Computed values

| formula | symmetry | system | functional | result |
|---|---|---|---|---|
| Mn$_4$FeRu$_3$Ni$_4$Ga$_4$ | P$\bar{4}$3m | - | LDA | density of states N(E) averaged over approximately E$_F$ ± 0.4 eV 0.781 states/eV per atom; spin polarisation in the vicinity of the Fermi level 37.18 %; Voigt–Reuss–Hill shear modulus 81.51 GPa; E$_{Hill}$ 218.4 GPa; max. Γ phonon freq. (computed cell) 291.6 cm^-1; largest local spin magnetic moment μ$_{spin}$ 2.861 μB |
| Ta$_8$VCrC$_8$ | P4/m | - | GAM | density of states N(E) averaged over approximately E$_F$ ± 0.4 eV 0.372 states/eV per atom; spin polarisation in the vicinity of the Fermi level -6.97 %; largest local spin magnetic moment μ$_{spin}$ 2.514 μB |
| Sr2Zn3Ga5 | P-4m2 | neutral Zn vacancy (5-fold site), 30-atom cell | HSE06 | density of states N(E) averaged over approximately E$_F$ ± 0.4 eV 0.321 states/eV per atom |
| Y2Pt2Bi | P4/mbm | La substituting for Y, 1 in 12 | HSE06 | density of states N(E) averaged over approximately E$_F$ ± 0.4 eV 0.334 states/eV per atom |
| CrB-type TaB | - | Ti atom occupying a Ta lattice site, 1 in 14 | PBEsol | density of states N(E) averaged over approximately E$_F$ ± 0.4 eV 0.196 states/eV per atom |
| HfTiMoSi6 | P2 | neutral Mo-on-Hf antisite, 36-atom cell | HSE06 | density of states N(E) averaged over approximately E$_F$ ± 0.4 eV 0.228 states/eV per atom |
| Ni$_3$CuO | Pm$\bar{3}$m | - | HSE06 | density of states N(E) averaged over approximately E$_F$ ± 0.4 eV 0.454 states/eV per atom |
| Cu$_2$AlS$_3$ | Cc | Pb atom occupying an Al lattice site, 1 in 6 | HSE06 | density of states N(E) averaged over approximately E$_F$ ± 0.4 eV 0.374 states/eV per atom |